Calculated properties

| crystal | space group | system | functional | cubic forces at classical thermal displacements percent of harmonic | four phonon percent of heat carrying phonons scattering | tunnelling percent of conductivity |
|---|---|---|---|---|---|---|
| calcium zinc phosphide (CaZnP) | C2/m | at 600 K | r²SCAN | 27 | 10 | 9 |
| HoBi2O4I | P4/mmm | at 300 K | r²SCAN | 15 | 12 | 4 |
| magnesium aluminum chromium sulfide (MgAlCrS4) | Imma | at 600 K | r²SCAN | 24 | 8 | 7 |
| ZrSeS | P21/m | at 600 K | r2SCAN+rVV10 | 25 | 14 | 5 |